DFT results

## monolayer WSe2 on CoSi2(111)
r2SCAN+rVV10 results
work of separation without relaxation: 0.378 J/m²
interfacial separation d_int: 3.199 Å
contact work function: 5.282 eV
VL shift on addition of the two-dimensional layer: -0.322 eV

## trigonal Co2AlSi2 (11-20) deposited on tetragonal rubidium azide (001)
r2SCAN+rVV10 with HSE06 band edges results
remark: this method failed a lab check: a barrier's change between two metals on one substrate
Schottky barrier height for electrons: 2.90 eV
Schottky barrier height for holes: 2.66 eV

## vanadium aluminum carbide/germanium (100) metal-semiconductor junction
r2SCAN with HSE06 band edges results
remark: this method failed its lab check
Schottky barrier height for electrons: 0.55 eV
Schottky barrier height for holes: 0.10 eV

## In3Mo in contact with amorphous hafnium oxide
r2SCAN with HSE06 band edges results
remark: a learned potential made the glass; doubtful
Schottky barrier height for holes: 3.899 eV